Calculated properties

* InSe in C2/m: G0W0 from r2SCAN (with r2SCAN's spin-orbit coupling added) calculated direct QP gap (G₀W₀+SOC) 2.34 eV, calculated direct QP gap minus fundamental QP gap (G_0W_0, SOC included) 0.02 eV
* Bi2O6Sr in P-31m: G0W0 from r2SCAN (with r2SCAN's spin-orbit coupling added) calculated direct QP gap (G₀W₀+SOC) 3.33 eV, calculated direct QP gap minus fundamental QP gap (G_0W_0, SOC included) 0.21 eV